Simulation summary

[HISS] zinc-blende cadmium telluride, Zr incorporated on the Cd sublattice, overall spin moment 0 μB when the defect charge is +2, 1 μB when it is +1 (remark: such values missed their lab check): relaxation energy in charge state +2, from the equilibrium geometry of charge state +1 = 0.29 eV, electron–phonon coupling strength (Huang–Rhys factor) in charge state +2, from the geometry of charge state +1 = 20, effective phonon frequency ħΩ for charge state +2 in the +2/+1 configuration coordinate diagram = 14 meV, relaxation energy in charge state +1, from the equilibrium geometry of charge state +2 = 0.30 eV, electron–phonon coupling strength (Huang–Rhys factor) in charge state +1, from the geometry of charge state +2 = 20, effective phonon frequency ħΩ for charge state +1 in the +2/+1 configuration coordinate diagram = 15 meV
[DD-r2SCAN] α-quartz silicon dioxide in No. 154, Sn-vacancy pair (Sn_Si–V_Si), overall spin moment 0 μB when the defect charge is -2, 1 μB when it is -3 (remark: the same atoms are lower as another defect; a lower electronic state was found; it has rearranged away from the named sites; one charge is never the lowest (negative U); an unsure charge correction; from an extrapolated curve; such values missed their lab check): relaxation energy in charge state -3, from the equilibrium geometry of charge state -2 = 4.25 eV